DFT results

| Crystal | Space group | Case | Method | Debye characteristic temperature from elastic data [K] |
|---|---|---|---|---|
| AgGa2S3Cl | Cm | - | PBEsol | 233.1 |
| Au1 W2 | C2/m | - | r2SCAN | 265.1 |
| Ga5 Ir2 | C2/c | - | PBEsol | 329.7 |
| Mo4 Nb1 Ni1 | Cmmm | on the lattice of NbWMo4 | r2SCAN | 337.8 |
| Al5 As2 P2 Sb1 | C2 | - | GFN1-xTB (tight binding) | 351.0 |
| Ba1 Ca3 O4 | Pm-3m | on the lattice of SrCa3O4 | HSE06 | 534.7 |
| Mg2 Sn1 Te4 | I-42m | - | optPBE-vdW | 152.1 |
| Al1 Ga2 N2 P1 | Imm2 | - | PBEsol | 575.5 |
| CsCuAs | C2/m | - | PBEsol | 161.6 |
| Cl1 F3 Pd1 Rb2 | Amm2 | on the lattice of K2PdF3Cl | r2SCAN | 231.7 |
| KHBr2 | I4/mcm | - | PBEsol | 169.2 |
| Cs2 Sc1 Te4 Y1 | P-3m1 | - | PBEsol | 183.2 |
| Ag1 Sc1 Se4 Si1 | I-4 | - | PBEsol | 161.3 |
| In2 Na1 Ni2 | C2/m | on the lattice of SrNi2In2 | HSE06 | 218.7 |
| Mg1 Se2 Te2 Zn3 | Cmm2 | - | PBEsol | 231.9 |
| K4 Se4 Th1 | C2/m | - | PBEsol | 163.7 |